DFT results

barium gold tin arsenide (Ba<sub>2</sub>Au<sub>2</sub>SnAs) [P-6m2, #187], neutral arsenic vacancy, supercell size: 24 atoms, reference: pure elements by DFT (PBEsol) (remark: doubtful) -> defect formation energy 1.99 eV
lanthanum lutetium iridium telluride (LaLu<sub>5</sub>IrTe<sub>2</sub>) [Amm2, #38] by DFT (r2SCAN) (remark: doubtful: the cell and its end members may not have kept one structure) -> excess enthalpy over a mechanical mixture of P-62m La<sub>6</sub>IrTe<sub>2</sub> and P-62m Lu<sub>6</sub>IrTe<sub>2</sub> 63.04 meV/atom
Te<sub>3</sub>SeO<sub>8</sub> [Pm, #6] by G0W0+BSE -> exciton binding energy (lowest direct state) 0.564 eV, photon energy of the first optically allowed exciton resonance 4.505 eV, energy at which optical absorption first reaches 10 per micrometre 4.334 eV, R(589 nm) 15.01 %, RI at 589 nm 2.264
hexagonal Ga2S3 [P61] by hybrid DFT (HSE06) -> computed widest gap in the density of states around E<sub>F</sub> 2.910 eV, computed E<sub>LUMO</sub> − E<sub>HOMO</sub> 2.910 eV; vs experiment: Ga2S3 (α): optical gap 3.42 eV (77 K)
Ga<sub>3</sub>NAsSb(100) surface [Imm2, #44], t<sub>film</sub> = 5.6 Å by DFT (PBEsol) -> work function 4.67 eV
yttrium palladium telluride (Y<sub>2</sub>Pd<sub>9</sub>Te) [P4/mmm, #123], bismuth substituting for yttrium, 1/4 substitution by BEEF-vdW -> DOS within ~0.4 eV of E<sub>F</sub> 0.485 states/eV per atom
FeNi<sub>5</sub> intermetallic [P4/mmm, #123], (110) face, t<sub>film</sub> = 10.4 Å by DFT (PBEsol) -> work function 4.94 eV
Pt<sub>4</sub>PdCu<sub>4</sub> intermetallic [I4/mmm, #139] by EAM (force field) -> bulk modulus B 200 GPa
MgPb<sub>3</sub>S<sub>2</sub>Se<sub>2</sub> [Pmm2, #25] by hybrid DFT (HSE06) -> computed widest gap in the density of states around E<sub>F</sub> 0.657 eV, computed E<sub>LUMO</sub> − E<sub>HOMO</sub> 0.657 eV
ScIrCoGa intermetallic [F-43m, #216], lanthanum substituting for scandium, 1/8 substitution by DFT (PBEsol) -> substitutional energy 2.63 eV
AgSb3 [R-3m], neutral N interstitial, 52-atom cell, Sb-rich by PET-OMat-S (machine-learned potential) -> defect formation energy 1.83 eV
zirconium tantalum nitride (ZrTa<sub>2</sub>N) [P4/nmm, #129], (100) face, t<sub>film</sub> = 4.9 Å by DFT (PBEsol) -> work function 3.49 eV
zirconium carbide (Zr<sub>6</sub>C<sub>5</sub>) [C2/m, #12], (110) face, t<sub>film</sub> = 4.7 Å by hybrid DFT (HSE06) -> DOS within ~0.2 eV of E<sub>F</sub> 0.607 states/eV per atom
VCr<sub>5</sub> intermetallic [Cmmm, #65] by r²SCAN+rVV10 (remark: doubtful: it includes the strain energy of another functional's geometry) -> E<sub>form</sub> 0.17 eV per atom
Mg<sub>3</sub>Zr<sub>4</sub> intermetallic [P6<sub>3</sub>/m, #176] by EAM (force field) (remark: without LO-TO splitting) -> ω<sub>max</sub>(Γ) 305 cm-1
ordered NbAs<sub>0.375</sub>P<sub>0.625</sub> [Pmm2, #25], tantalum substituting for niobium (site 8 of 8), 6.25% Ta-doped by DFT (PBEsol) -> DOS within ~0.4 eV of E<sub>F</sub> 0.269 states/eV per atom
ZrPtIn intermetallic [F-43m, #216], (110) face, t<sub>film</sub> = 11.2 Å by DFT (r2SCAN) -> work function 3.99 eV
LaPtGa<sub>2</sub> intermetallic [Cmcm, #63], (001) face, t<sub>film</sub> = 8.6 Å by hybrid DFT (HSE06) -> DOS within ~0.2 eV of E<sub>F</sub> 0.746 states/eV per atom
LuIrAl [P-62m], (10-10) surface, 12.0 Å film by DFT (PBEsol) -> DOS within ~0.2 eV of E<sub>F</sub> 0.718 states/eV per atom
Hf<sub>3</sub>Ru<sub>2</sub>Pd intermetallic, film, in (101) orientation,, ~12 Å slab cut parallel to {310} of the cubic parent structure, with Os occupying the outermost Ru sites by DFT (PBEsol) -> work function 3.83 eV
SrSiV<sub>2</sub>O<sub>8</sub>(10-10) surface [P-3, #147], t<sub>film</sub> = 9.2 Å by WC (remark: doubtful: it includes the strain energy of another functional's geometry) -> surface energy per unit area 0.73 J/m²
Ba<sub>3</sub>Sr<sub>3</sub>As<sub>4</sub>P<sub>2</sub> [P-62m, #189] by DFT (r2SCAN) -> unit-cell parameter a 8.408 Å, c-axis length 6.427 Å
A15 Nb<sub>3</sub>Pt [Pm-3n, #223], nickel substituting for platinum, 12.5% Ni-doped by OFR2 (remark: doubtful: the average over energy may be far from the value at the Fermi level itself, and can even change the other way) -> DOS within ~0.4 eV of E<sub>F</sub> 1.084 states/eV per atom
molybdenum silicide (Mo<sub>2</sub>Si) [P-31m, #162] by PBEsol+DMFT -> largest persistent d-electron local moment in the paramagnet 0.072 Bohr magnetons, highest instantaneous on-site magnetic moment of the d electrons 1.762 Bohr magnetons, quasiparticle mass renormalization 1.114
manganese carbide (Mn<sub>23</sub>C<sub>6</sub>) [Fm-3m, #225], titanium substituting for manganese (12-fold site), 1/23 substitution by optPBE-vdW (remark: doubtful) -> DOS within ~0.4 eV of E<sub>F</sub> 1.165 states/eV per atom, near-E<sub>F</sub> spin polarization 9.18 %, net spin magnetisation per cell 13.12 Bohr magnetons, largest on-site spin moment 2.459 Bohr magnetons
Co<sub>5</sub>Pt<sub>3</sub>Pd<sub>2</sub> intermetallic [P4/mmm, #123] by DFT (PBEsol) -> C13 171.6 GPa, C33 323.8 GPa, C44 142.0 GPa, largest on-site spin moment 1.915 Bohr magnetons, Poisson's ratio (Hill) 0.287
lithium barium gallium phosphide (LiBaGaP<sub>2</sub>) [C2/m, #12], (100) face, t<sub>film</sub> = 21.6 Å by DFT (r2SCAN) -> surface energy per unit area 0.96 J/m²
Hf2Zr3N5 [I4/mmm] by DFT (PBEsol) -> lowest optical phonon frequency at Γ (imaginary shown as negative) 103.5 cm-1
hafnium titanium gallium antimonide (Hf<sub>3</sub>Ti<sub>7</sub>Ga<sub>3</sub>Sb<sub>3</sub>) [P-62m, #189] by r²SCAN+SOC -> DOS within ~0.4 eV of E<sub>F</sub> 0.687 states/eV per atom
sodium tantalum sulfide (Na<sub>3</sub>TaS<sub>4</sub>) [I-42m, #121], ruthenium substituting for tantalum, 1/5 substitution by DFT (r2SCAN) -> net spin magnetisation per cell 1 Bohr magnetons, largest on-site spin moment 0.512 Bohr magnetons
Co<sub>2</sub>Ag<sub>3</sub>Cu<sub>3</sub> intermetallic [R-3m, #166] by DFT (PBEsol) -> unit-cell parameter a 2.663 Å, c-axis length 51.90 Å
yttrium nickel telluride (Y<sub>2</sub>Ni<sub>2</sub>Te) [P-6m2, #187], (11-20) face, t<sub>film</sub> = 6.0 Å by DFT (r2SCAN) -> DOS within ~0.2 eV of E<sub>F</sub> 0.601 states/eV per atom